Within HSE12s, a sheet of In2TeSe (P-3m1) (2 layers) is found to have a calculated Eg^dir of 1.663 eV.

Within r2SCAN, Cs2MgBr4 (I4/mmm) is found to have a calculated Eg^dir of 4.709 eV.

Within sX-LDA, MgCuP (P63mc) is found to have a calculated Eg^dir of 0.952 eV.

The (110) facet of WTiO4 (Pmc21) (3.6 Å film) was studied in PBEsol, where its calculated Eg^dir equals 0.337 eV.

The (100) facet of Cs2CaCl2I2 (I4/mmm) (5.4 Å film) was studied in HSE06, where its calculated Eg^dir equals 4.971 eV.

Within LDA, the (010) surface of CdZn2Se3 (Cc) (6.1 Å film) is found to have a calculated Eg^dir of 1.548 eV.

Within HSE12s, the (001) facet of rock-salt lead polonide (6.6 Å film) is found to have a calculated Eg^dir of 1.228 eV.

The (010) facet of MgZnS2 (Pnma) (3.7 Å film) was studied in r2SCAN (remark: doubtful: the cells may differ in a second way, such as a distortion that only some of them made, so their differences needn't come from the stated change), where its calculated Eg^dir equals 3.822 eV.

Cd3Hg2S4Se (I-4m2) was studied in HISS, where its calculated Eg^dir equals 1.384 eV and its orientationally averaged effective hole mass (harmonic average) equals 0.353 m_0.

Within HSE06, the (11-20) facet of MgBeZn2Te4 (P3m1) (8.5 Å film) is found to have a calculated Eg^dir of 3.191 eV.

The (100) surface of Si2GeSn (P2/m) (6.7 Å film, hydrogen-capped) was studied in HSE06, where its calculated Eg^dir equals 0.965 eV.

The (11-20) surface of CdHg3Te4 (R3m) (6.9 Å film) was studied in HSE06, where its calculated Eg^dir equals 1.554 eV.

Within r²SCAN+D3(BJ), InAl3P2As2 (Cm) is found to have a calculated Eg^dir of 2.131 eV.

A two-dimensional (2D) nanosheet of Pt2S3Se (P21/m) (1 layer) was studied in LDA, where its calculated Eg^dir equals 1.732 eV.

Within r2SCAN, the (11-20) facet of ULa2O6 (P-3m1) (7.8 Å film) is found to have a calculated Eg^dir of 1.962 eV.

Within HSE06, the (100) facet of In2Ga2S3Se3 (C2) (14.3 Å film) is found to have a calculated Eg^dir of 1.155 eV.